Calculated properties

| compound | space group | theory | result |
|---|---|---|---|
| RbGdMnTe$_3$ | Cmcm | r2SCAN+rVV10 | electrons per atom (filled shells, Rb 4p) 6.0; band centre from the valence band top (filled shells, Rb 4p) -10.94 eV; electrons per atom (filled shells, Gd 5d) 1.9; electrons per atom (filled shells, Gd 4f) 7.1; band centre from the valence band top (filled shells, Gd 4f) -4.99 eV; electrons per atom (filled shells, Mn 3d) 5.4 |
| C$_{14}$H$_8$Cl$_2$N$_2$O$_2$ | P2$_1$/c | r2SCAN+rVV10 | electrons per atom (filled shells, N 2p) 3.1; band centre from the valence band top (filled shells, N 2p) -4.09 eV; electrons per atom (filled shells, Cl 3p) 5.1; band centre from the valence band top (filled shells, Cl 3p) -3.05 eV |
| La$_2$NbO$_5$ | I4/m | r2SCAN | electrons per atom (filled shells, La 5d) 1.1; band centre from the valence band top (filled shells, La 5d) -2.80 eV; electrons per atom (filled shells, La 4f) 0.2; band centre from the valence band top (filled shells, La 4f) -1.75 eV; electrons per atom (filled shells, Nb 4d) 2.9; band centre from the valence band top (filled shells, Nb 4d) -3.21 eV |
| Pr2O2Te | I4/mmm | r2SCAN | electrons per atom (filled shells, Te 5p) 4.8; band centre from the valence band top (filled shells, Te 5p) -1.55 eV |
| ScHfPSe | R3m | r2SCAN | electrons per atom (filled shells, Sc 3d) 2.0; band centre from the Fermi level (filled shells, Sc 3d) -2.86 eV; electrons per atom (filled shells, Hf 5d) 3.1; electrons per atom (filled shells, P 3p) 3.8; band centre from the Fermi level (filled shells, P 3p) -4.30 eV; electrons per atom (filled shells, Se 4p) 4.6 |
| BiPtAlO6 | P-31c | r2SCAN | electrons per atom (filled shells, Al 3p) 0.6; band centre from the Fermi level (filled shells, Al 3p) -4.81 eV; electrons per atom (filled shells, O 2p) 5.0; band centre from the Fermi level (filled shells, O 2p) -3.63 eV |
| Cs$_2$AgBi | Cmcm | r2SCAN+rVV10 | electrons per atom (filled shells, Bi 6p) 4.5; band centre from the valence band top (filled shells, Bi 6p) -0.80 eV |
| Ba2BiZnS5 | Cmc21 | r2SCAN+rVV10 | electrons per atom (filled shells, Ba 5p) 6.0; band centre from the Fermi level (filled shells, Ba 5p) -11.67 eV; electrons per atom (filled shells, Bi 6s) 1.9; band centre from the Fermi level (filled shells, Bi 6s) -10.19 eV; electrons per atom (filled shells, Bi 6p) 2.2; electrons per atom (filled shells, Zn 3d) 10 |
| Ba$_4$Ag$_2$In | R$\bar{3}$m | r2SCAN | electrons per atom (filled shells, Ba 5p) 6.0; band centre from the Fermi level (filled shells, Ba 5p) -14.39 eV; electrons per atom (filled shells, Ag 4d) 9.9; band centre from the Fermi level (filled shells, Ag 4d) -4.66 eV; electrons per atom (filled shells, In 5s) 1.7; band centre from the Fermi level (filled shells, In 5s) -4.91 eV |
| Ca$_5$Pa$_3$N$_8$ | R$\bar{3}$m | r2SCAN | electrons per atom (filled shells, Pa 6d) 2.0; band centre from the Fermi level (filled shells, Pa 6d) -4.21 eV; electrons per atom (filled shells, Pa 5f) 1.5; band centre from the Fermi level (filled shells, Pa 5f) -3.12 eV; electrons per atom (filled shells, N 2p) 4.2; band centre from the Fermi level (filled shells, N 2p) -3.58 eV |
| TiTaGe2As2 | P4mm | r2SCAN | electrons per atom (filled shells, Ge 4p) 2.8; electrons per atom (filled shells, As 4s) 1.6; band centre from the Fermi level (filled shells, As 4s) -11.11 eV; electrons per atom (filled shells, As 4p) 3.5; band centre from the Fermi level (filled shells, As 4p) -3.36 eV |
| ScMnCo$_4$ | F$\bar{4}$3m | r2SCAN | electrons per atom (filled shells, Sc 3d) 2.1; band centre from the Fermi level (filled shells, Sc 3d) -2.39 eV; electrons per atom (filled shells, Mn 3d) 5.6; band centre from the Fermi level (filled shells, Mn 3d) -2.76 eV; electrons per atom (filled shells, Co 3d) 7.8; band centre from the Fermi level (filled shells, Co 3d) -2.79 eV |
| CaAu(SeO3)2 | C2/c | r2SCAN | electrons per atom (filled shells, Au 5d) 9.2; band centre from the valence band top (filled shells, Au 5d) -3.56 eV; electrons per atom (filled shells, Se 4p) 2.1; band centre from the valence band top (filled shells, Se 4p) -5.92 eV; electrons per atom (filled shells, O 2p) 4.9; band centre from the valence band top (filled shells, O 2p) -3.87 eV |
| Mn$_6$O$_5$F$_7$ | P1 | r2SCAN+U | electrons per atom (filled shells, Mn 3d) 4.9; band centre from the valence band top (filled shells, Mn 3d) -3.69 eV; electrons per atom (filled shells, O 2p) 5.1; band centre from the valence band top (filled shells, O 2p) -3.29 eV; electrons per atom (filled shells, F 2p) 5.7; band centre from the valence band top (filled shells, F 2p) -5.42 eV |
| W$_2$NiRh | Pmm2 | r2SCAN | electrons per atom (filled shells, W 5d) 5.0; band centre from the Fermi level (filled shells, W 5d) -2.84 eV; electrons per atom (filled shells, Ni 3d) 8.8; band centre from the Fermi level (filled shells, Ni 3d) -2.20 eV; electrons per atom (filled shells, Rh 4d) 8.2; band centre from the Fermi level (filled shells, Rh 4d) -3.51 eV |
| CsRbAs | Pmma | r2SCAN+rVV10 | electrons per atom (filled shells, As 4p) 4.4; band centre from the Fermi level (filled shells, As 4p) -1.32 eV |
| LaAu$_4$Ge$_2$ | Cmmm | r2SCAN | electrons per atom (filled shells, La 5d) 2.1; band centre from the Fermi level (filled shells, La 5d) -2.93 eV; electrons per atom (filled shells, La 4f) 0.2; band centre from the Fermi level (filled shells, La 4f) -2.22 eV; electrons per atom (filled shells, Au 5d) 9.7; band centre from the Fermi level (filled shells, Au 5d) -4.83 eV |
| Pd$_5$Pt$_4$Zn | Pmmm | r2SCAN | electrons per atom (filled shells, Pd 4d) 9.3; band centre from the Fermi level (filled shells, Pd 4d) -2.78 eV; electrons per atom (filled shells, Pt 5d) 9.0; band centre from the Fermi level (filled shells, Pt 5d) -3.08 eV; electrons per atom (filled shells, Zn 3d) 10; band centre from the Fermi level (filled shells, Zn 3d) -7.14 eV |
| NH$_4$FeMo$_2$O$_8$ | Pnma | r2SCAN+U | electrons per atom (filled shells, Mo 4d) 3.4; band centre from the valence band top (filled shells, Mo 4d) -3.65 eV; electrons per atom (filled shells, O 2p) 4.8; band centre from the valence band top (filled shells, O 2p) -2.10 eV |
| Sc$_3$RhIn$_3$Sn$_2$ | P$\bar{6}$2m | r2SCAN | electrons per atom (filled shells, Sc 3d) 1.8; band centre from the Fermi level (filled shells, Sc 3d) -1.97 eV; electrons per atom (filled shells, Rh 4d) 8.4; band centre from the Fermi level (filled shells, Rh 4d) -2.83 eV; electrons per atom (filled shells, In 5s) 1.1; band centre from the Fermi level (filled shells, In 5s) -6.60 eV |
| Au$_2$Zn$_3$Sn$_2$ | P6$_3$/mmc | r2SCAN | electrons per atom (filled shells, Sn 5p) 3.0; band centre from the Fermi level (filled shells, Sn 5p) -3.72 eV |
| Tl2HgZrCl6 | R3 | r2SCAN+rVV10 | electrons per atom (filled shells, Cl 3p) 5.4; band centre from the valence band top (filled shells, Cl 3p) -2.01 eV |
| ScZrAsP | P4/mmm | r2SCAN | electrons per atom (filled shells, Sc 3d) 1.9; band centre from the Fermi level (filled shells, Sc 3d) -3.19 eV; electrons per atom (filled shells, Zr 4d) 3.0; electrons per atom (filled shells, As 4s) 1.5; band centre from the Fermi level (filled shells, As 4s) -11.62 eV; electrons per atom (filled shells, As 4p) 4.0 |
| La$_2$PdAu$_3$Al$_4$ | P$\bar{4}$m2 | r2SCAN | electrons per atom (filled shells, Au 5d) 9.5; band centre from the Fermi level (filled shells, Au 5d) -5.49 eV; electrons per atom (filled shells, Al 3p) 2.2; band centre from the Fermi level (filled shells, Al 3p) -2.91 eV |